Computed values

With PET-MAD-S 1.6 (machine-learned potential), we obtain for a neutral platinum vacancy (11-fold site) in Pt5SiBi (P4/mmm) (vs. pure elements, 28 atoms/cell) a ΔEf of 1.01 eV.
Calculations on Ca2Cu3ZnGa4 (P-4m2) with DFT (PBEsol) yield an average DOS within approximately ±0.4 eV of the Fermi level of 0.403 states/eV per atom.
With r2SCAN+D3(BJ), we obtain for Hf2TaS4Se2 (P-1) a cell length a of 3.564 Å, a b-axis lattice constant of 6.056 Å and a unit cell dimension c of 9.465 Å.
Calculations on a neutral native rhenium interstitial in Mo3ReS4Se4 (Imm2) (24-atom supercell) with v2-sregTM (remark: doubtful: the cells may differ in a second way, such as a distortion that only some of them made, so their differences needn't come from the stated change) yield an average DOS within approximately ±0.4 eV of the Fermi level of 0.191 states/eV per atom.
With r2SCAN+D3(BJ)-ATM, we obtain for an iodine dopant on a tellurium site (site 2 of 3) in ordered Cd0.5Zn0.5Se0.25Te0.75 (P3m1) (1/12 substitution) a substitution energy E_sub of 0.73 eV.
Calculations on a (010) slab of VCr (thickness ≈ 10 Å, indexed as {110} in the underlying cubic cell, Fe substituted for the outermost Cr) with DFT (PBEsol) yield an average nearest-neighbor distance ⟨dNN⟩ of 2.423 Å and a substituent–host NN distance in the slab of 2.355 Å.
Calculations on Ba7SrPb2Te10 (Amm2) with DFT (PBEsol) yield a mean atomic volume of 39.9 Å³/atom.
Calculations on Zn3Ga2Se6 (R3) with TPSSh yield a computed largest energy gap near the Fermi level of 2.052 eV and a computed occupied-unoccupied gap of 2.052 eV.
Measurements on MgGeO3 (phase not stated) find a formation enthalpy of -1208.3 kJ/mol (298 K). With hybrid DFT (HSE06), we obtain for ilmenite-type magnesium metagermanate a formation energy of -2.25 eV/atom.
Calculations on a chlorine dopant on a phosphorus site in SrGaP (Pnma) (1/8 substitution) with hybrid DFT (HSE06) yield a computed occupied-unoccupied gap of 0.000 eV.
With DFT (r2SCAN), we obtain for Sr3Ni3Ga4 (R3m) a mean atomic volume of 21.3 Å³/atom.
With PBEsol+D3, we obtain for In3Sn3GaBi (Pmm2) (remark: doubtful: it includes the strain energy of another functional's geometry) an enthalpy of mixing ΔH_mix from the P4/mmm end members In6GaBi and Sn6GaBi of -9.155 meV/atom.
Calculations on a neutral indium vacancy (site 5 of 5) in In5GaP4Sb2 (P3m1) (vs. pure elements, 36 atoms/cell) with DFT (LDA) (remark: doubtful: it includes the strain energy of another functional's geometry) yield a ΔEf of 1.86 eV.
With rev-vdW-DF2, we obtain for a neutral hafnium antisite on the zirconium site in ordered Hf0.5Zr0.5Ge (R-3m) (28-atom supercell) an average DOS within approximately ±0.4 eV of the Fermi level of 0.266 states/eV per atom.
Experiment gives undoped GeO2 (amorphous) an optical gap of 5.6 eV (absorption edge, fused glass). Calculations on a rhodium dopant on a germanium site in alpha-cristobalite germanium dioxide (1/8 substitution) with hybrid DFT (HSE06) (remark: doubtful) yield a computed largest energy gap near the Fermi level of 2.377 eV.
Calculations on the (110) surface plane of ScNi2Zn (P4/mmm) (6.6 Å slab) with DFT (LDA) (remark: doubtful: it includes the strain energy of another functional's geometry) yield a specific surface energy of 1.61 J m⁻².
With DFT (LDA), we obtain for Ca3Ag2Ga (P4/mmm) a single-crystal elastic constant C33 of 67.01 GPa, a single-crystal elastic constant C44 of 32.84 GPa and a ν_VRH of 0.309.
Calculations on a lithium dopant on a magnesium site (13-fold site) in Mg3Sc4Cu (P4/mmm) (1/12 substitution) with hybrid DFT (HSE06) (remark: doubtful: it includes the strain energy of another functional's geometry) yield a substitution energy E_sub of 0.55 eV.
Calculations on a neutral oxygen vacancy in Sr2Zn2Sb2O (P63/mmc) (vs. pure elements, 42 atoms/cell) with DFT (PBEsol) yield a ΔEf of 3.70 eV.
With hybrid DFT (HSE06), we obtain for a sodium dopant on a silver site in tetragonal silver indium sulfide (Na doping level: 25%) a cell length a of 5.997 Å, a unit cell dimension c of 11.25 Å, a ⟨dNN⟩ (dopant site, 4-fold coordination) of 2.684 Å and a ΔV_atom/V_atom of 1.893 %.
Calculations on the (110) surface plane of Pd8ZnIn2 (C2/m) (11.7 Å slab) with DFT (PBEsol) yield an average DOS within approximately ±0.2 eV of the Fermi level of 0.460 states/eV per atom.
With MACE-MPA-0 (machine-learned potential), we obtain for a strontium dopant on a lanthanum site in Ca2LaAl9 (R-3m) (1/4 substitution) a substitution energy E_sub of 0.81 eV.
Calculations on a neutral native chlorine interstitial in RbCrCl3 (P-1) (30-atom supercell) with hybrid DFT (HSE06) (remark: not the ground state; doubtful) yield a computed largest energy gap near the Fermi level of 1.984 eV.
Calculations on a silicon dopant on a carbon site (next to 3 Mo and 3 Ta) in Ta3MoC2 (P3m1) (1/8 substitution) with DFT (PBEsol) yield an average DOS within approximately ±0.4 eV of the Fermi level of 0.386 states/eV per atom.
With DFT (r2SCAN), we obtain for a niobium dopant on a tantalum site in CrB-type tantalum monoboride (Nb doping level: 25%) an average DOS within approximately ±0.4 eV of the Fermi level of 0.212 states/eV per atom.
With DFT (PBEsol), we obtain for a gallium dopant on a platinum site (site 1 of 3) in Pt5Ni4Cu (P4/mmm) (Ga doping level: 20%) an average DOS within approximately ±0.4 eV of the Fermi level of 1.096 states/eV per atom, a spin polarization near the Fermi level of -25.89 %, a total magnetization of the cell of 2.649 Bohr magnetons and a maximum site-projected spin moment of 0.763 Bohr magnetons.
Calculations on a neutral tin vacancy in BaPd2SnSb (P4/nmm) (30-atom supercell) with DFT (r2SCAN) yield a mean radial shift ⟨Δr⟩ of the defect's first neighbours (negative if inward) of 0.095 Å and a maximum host-atom displacement of 0.113 Å.
Calculations on TaNb3Sn8 (P422) with DFT (PBEsol) yield a computed Eg of 0.00 eV.
Calculations on the (010) surface plane of SrCa5Zn6 (Cmmm) (7.8 Å slab) with BEEF-vdW (remark: doubtful: it includes the strain energy of another functional's geometry) yield a specific surface energy of 0.71 J m⁻².
With DFT (PBEsol), we obtain for HgGa2Po4 (I-42m) a wavenumber of the lowest-lying optical phonon at the Brillouin zone centre (negative if imaginary) of 32.84 cm-1.
With DFT (PBEsol), we obtain for CrIr4Rh2Pd (P-4m2) a mean atomic volume of 13.6 Å³/atom.
Calculations on Sr2RuH6 (Fm-3m) with TPSS (remark: doubtful: it includes the strain energy of another functional's geometry) yield a formation energy of -0.59 eV/atom.